Calculated properties

Q: What does CCSD(T)//ωB97X-D3(BJ) give for the gas-phase dissociation Si(nPr)(OMe)3 → Si(OMe)3 + nPr (remark: not checked against measurements)?
A: The 0 K bond dissociation energy is 4.04 eV.

Task: estimate the B2GP-PLYP-D3(BJ)//ωB97X-D3(BJ) result for the gas-phase dissociation YCl2(NMe2) → YCl(NMe2) + Cl (remark: not checked against measurements).
Answer: 0 K bond dissociation energy 5.39 eV

Q: What does CCSD(T)//ωB97X-D3(BJ) give for the gas-phase dissociation BCl2(dmae) → BCl(dmae) + Cl (dmae: 2-dimethylaminoethoxo) (remark: not checked against measurements)?
A: The 0 K bond dissociation energy is 5.15 eV.

Q: What does ωB97M-V//ωB97X-D3(BJ) give for the gas-phase dissociation BMe2(SiMe3) → BMe(SiMe3) + CH3 (remark: not checked against measurements)?
A: The 0 K bond dissociation energy is 4.30 eV.

Task: estimate the ωB97M-V//ωB97X-D3(BJ) result for the gas-phase dissociation MnCp(CO)(CNMe) → Mn(CO)(CNMe) + Cp (CNMe: methyl isocyanide) (remark: not checked against measurements; a ground state's spin is unsure).
Answer: 0 K bond dissociation energy 3.74 eV

Q: What does r2SCAN-D4//ωB97X-D3(BJ) give for the gas-phase dissociation Mg(NHMe)(NEtMe) → Mg(NEtMe) + NHMe (remark: not checked against measurements)?
A: The 0 K bond dissociation energy is 2.90 eV.

Task: estimate the CCSD(T)//ωB97X-D3(BJ) result for the gas-phase dissociation Ti(allyl)Cl3 → Ti(allyl)Cl2 + Cl (remark: not checked against measurements; some of this molecule's thresholds have a large triples correction).
Answer: 0 K bond dissociation energy 3.61 eV

Task: estimate the B2GP-PLYP-D3(BJ)//ωB97X-D3(BJ) result for the gas-phase dissociation Ni(dmae)2 → Ni(dmae) + dmae (dmae: 2-dimethylaminoethoxo) (remark: not checked against measurements; the double hybrid and the other functionals disagree; spin-contaminated; an electronic state is unsure).
Answer: 0 K bond dissociation energy 5.32 eV

Q: What does r2SCAN-D4//ωB97X-D3(BJ) give for the gas-phase dissociation GaMe3(py) → GaMe3 + pyridine (py: pyridine) (remark: not checked against measurements)?
A: The 0 K bond dissociation energy is 0.82 eV.

Task: estimate the CCSD(T)//ωB97X-D3(BJ) result for the gas-phase dissociation Si(SiMe3)Cl3 → Si(SiMe3)Cl2 + Cl (remark: not checked against measurements).
Answer: 0 K bond dissociation energy 4.63 eV

Q: What does PBE0-D3(BJ)//ωB97X-D3(BJ) give for the gas-phase dissociation Co(NH2)(cod) → Co(cod) + NH2 (cod: 1,5-cyclooctadiene) (remark: not checked against measurements)?
A: The 0 K bond dissociation energy is 3.21 eV.

Task: estimate the r2SCAN-D4//ωB97X-D3(BJ) result for the gas-phase dissociation Pt(CO)2(NMe3) → Pt(CO)2 + NMe3 (remark: not checked against measurements).
Answer: 0 K bond dissociation energy 0.77 eV

Task: estimate the r2SCAN-D4//ωB97X-D3(BJ) result for gas-phase decomplexation of pyridine from ScCl3(py) (py: pyridine) (remark: not checked against measurements).
Answer: 0 K bond dissociation energy 1.71 eV

Q: What does r2SCAN-D4//ωB97X-D3(BJ) give for the gas-phase dissociation TeCl(NHtBu) → Te(NHtBu) + Cl (remark: not checked against measurements)?
A: The 0 K bond dissociation energy is 2.77 eV.

Task: estimate the CCSD(T)//ωB97X-D3(BJ) result for the gas-phase dissociation SiCl(NMe2)2 → SiCl(NMe2) + NMe2 (remark: not checked against measurements).
Answer: 0 K bond dissociation energy 1.94 eV

Task: estimate the CCSD(T)//ωB97X-D3(BJ) result for the dissociation of gaseous Ni(O2CH)2 into Ni(O2CH) and O2CH (remark: not checked against measurements; a ground state's spin is unsure).
Answer: 0 K bond dissociation energy 4.35 eV

Q: What does r2SCAN-D4//ωB97X-D3(BJ) give for the gas-phase dissociation Nb(iPr)Cl4 → Nb(iPr)Cl3 + Cl (remark: not checked against measurements)?
A: The 0 K bond dissociation energy is 3.35 eV.

Task: estimate the r2SCAN-D4//ωB97X-D3(BJ) result for the gas-phase dissociation MoO2(NH2)(iPr-amd) → MoO2(NH2) + iPr-amd (iPr-amd: N,N'-diisopropylacetamidinato) (remark: not checked against measurements).
Answer: 0 K bond dissociation energy 3.73 eV

Task: estimate the B2GP-PLYP-D3(BJ)//ωB97X-D3(BJ) result for the gas-phase dissociation YCl3(PMe3) → YCl3 + PMe3 (remark: not checked against measurements).
Answer: 0 K bond dissociation energy 1.62 eV

Q: What does ωB97M-V//ωB97X-D3(BJ) give for the gas-phase dissociation AsCl2(hmds) → AsCl(hmds) + Cl (hmds: bis(trimethylsilyl)amido) (remark: not checked against measurements)?
A: The 0 K bond dissociation energy is 3.22 eV.

Q: What does CCSD(T)//ωB97X-D3(BJ) give for MnBr(CO)3 → Mn(CO)3 + Br (gas phase) (remark: not checked against measurements; some of this molecule's thresholds have a large triples correction; spin-contaminated)?
A: The 0 K bond dissociation energy is 3.98 eV.

Q: What does B2GP-PLYP-D3(BJ)//ωB97X-D3(BJ) give for the gas-phase dissociation TiCl3(hfac) → TiCl2(hfac) + Cl (hfac: hexafluoroacetylacetonato) (remark: not checked against measurements)?
A: The 0 K bond dissociation energy is 3.27 eV.

Task: estimate the r2SCAN-D4//ωB97X-D3(BJ) result for the gas-phase dissociation Mg(OH)(dmap) → Mg(dmap) + OH (dmap: 1-dimethylamino-2-propoxo) (remark: not checked against measurements).
Answer: 0 K bond dissociation energy 4.72 eV

Task: estimate the ωB97M-V//ωB97X-D3(BJ) result for the gas-phase dissociation NbCl5(SMe2) → NbCl4(SMe2) + Cl (remark: not checked against measurements).
Answer: 0 K bond dissociation energy 2.71 eV